{"compound": "BiInSb2Se6", "space_group": "Cm", "system": "sheet, 1 layer", "method": "DFT-LDA", "remark": "doubtful", "ionization energy [eV]": 5.65}
{"compound": "tetragonal Na2LiPSe4", "space_group": "I-4", "system": "(100)-oriented surface, slab thickness = 3.6 Å", "method": "HISS", "ionization energy [eV]": 6.44}
{"compound": "RaAg2SnS4", "space_group": "I222", "system": "(010) surface, 10.8 Å film", "method": "SCAN+rVV10", "ionization energy [eV]": 5.71}
{"compound": "monoclinic Sn2Te5", "space_group": "C2/m", "system": "(100)-oriented surface, slab thickness = 5.8 Å", "method": "TM", "ionization energy [eV]": 4.66}
{"compound": "monoclinic MgMnF4", "space_group": "C2/c", "system": "(010)-oriented surface, slab thickness = 10.8 Å", "method": "r²SCAN", "ionization energy [eV]": 6.24}
{"compound": "rhombohedral B4PAsSb2", "space_group": "R3m", "system": "(11-20)-oriented surface, slab thickness = 3.5 Å", "method": "HISS", "ionization energy [eV]": 6.10}
{"compound": "orthorhombic germanium telluride", "space_group": "P212121", "system": "2D form, 1L nanosheet", "method": "HSE03", "ionization energy [eV]": 4.98}
{"compound": "Pb2HgS2I2", "space_group": "C2/m", "system": "(010) surface, 11.1 Å film", "method": "r²SCAN", "ionization energy [eV]": 5.98}